Calculated properties

HSE06 hybrid DFT gives an O vacancy near the interface of nitrided SiO2 on 4H-SiC(11-20) (4.6 Å into the amorphous SiO2 from interface 1, at a site bonded to 2 Si) (remark: one site in one model; one charge is only metastable; this method missed its lab check) a defect level (+2/0) above E$_V$ of 4H-SiC of -0.01 eV, an E$_{CBM}$ − ε(+2/0) in 4H-SiC of 3.15 eV, a defect level (+2/0) above E$_V$ of a-SiO$_2$ of 2.55 eV, a CTL (+2/0) depth below the a-SiO$_2$ CBM of 4.93 eV, a defect level (+1/0) above E$_V$ of 4H-SiC of -1.23 eV and an E$_{CBM}$ − ε(+1/0) in 4H-SiC of 4.36 eV.